When Zn substituting for Pt in Hf4PtPd (P4/mmm) (1 in 4) is calculated with PET-OMat-S (machine-learned potential), the energy of substitution is 1.81 eV.
We ran r2SCAN on Al1 As1 B2 P2 (I-4m2, tetragonal) and found that its a is 3.453 Å, its lattice parameter c is 15.22 Å, its ρ is 3.394 g cm⁻³, its mean nearest-neighbour distance is 2.091 Å and its shortest interatomic distance is 2.035 Å.
When a (110)-oriented surface of Ir5 Nb4 V1 (P4/mmm, tetragonal) (8.0 Å thick film) is calculated with r2SCAN, the mean nearest-neighbour distance is 2.636 Å, the slab thickness between the outermost nuclei is 6.278 Å and the shortest interatomic distance is 2.530 Å.
When Al2 In3 N8 Sc3 (P3m1, trigonal) is calculated with r2SCAN, the a is 6.866 Å and the lattice parameter c is 5.366 Å.
We ran HSE06 on a (100)-oriented surface of Ni1 Rh1 (I4_1/amd, tetragonal) (7.2 Å thick film) (remark: doubtful: a missing or small moment may come from starting with too little spin, or none) and found that its density of electronic states g(E) within roughly 0.2 eV on either side of the Fermi level is 0.872 states/eV per atom.
When a (100) film of HfO2 (about 7 Å thick, with Se for the outermost O) is calculated with rev-vdW-DF2 (remark: doubtful), the work function Φ is 4.09 eV.
When the (10-10) surface of Y3PtGa3Sn2 (P-62m) (12.5 Å film) is calculated with HSE06, the work function Φ is 3.49 eV.
We ran AM05 on a neutral missing Ir atom (v_Ir) in Ba1 Ir2 (P4_332, cubic) (24-atom cell, Ir-rich growth conditions) (remark: doubtful: it includes the strain energy of another functional's geometry) and found that its formation enthalpy is 3.05 eV.
When Mg1 S1 Se3 Zn3 (P3m1, trigonal) is calculated with PBEsol, the atomic volume is 22.4 Å³/atom.
We ran r2SCAN on a neutral missing Sr atom (v_Sr) in Cr1 Cu1 S3 Sr1 (P2_1/m, monoclinic) (24-site supercell) (remark: doubtful: the moment doesn't fit the electron count, so bands are partly filled on this k-mesh) and found that its total spin moment per cell is 10.67 μ_B and its maximum atom-resolved spin moment is 2.919 μ_B.
When a (001)-oriented surface of Au2 Ge2 Sr3 (C2/m, monoclinic) (21.7 Å thick film) is calculated with r2SCAN, the E_surf is 0.82 J m⁻².
We ran HSE06 on a (101)-oriented surface of B2 Fe1 Mn2 (P4/mbm, tetragonal) (5.1 Å thick film) (remark: doubtful: it includes the strain energy of another functional's geometry) and found that its E_surf is 2.75 J m⁻².
We ran LDA on a (110)-oriented surface of S3 Se1 Sn1 W1 (Imm2, orthorhombic) (5.1 Å thick film) and found that its work function Φ is 5.27 eV.
We ran PBEsol on the (10-11) surface of Co2Al3 (R-3m) (7.1 Å film) and found that its work function Φ is 4.36 eV.
We ran rVV10 on Sn3Se3S (P21/m) and found that its ΔE_f is -0.42 eV/atom.
When Hf4 Pd1 (I4/mmm, tetragonal) is calculated with r2SCAN, the atomic volume is 20.5 Å³/atom.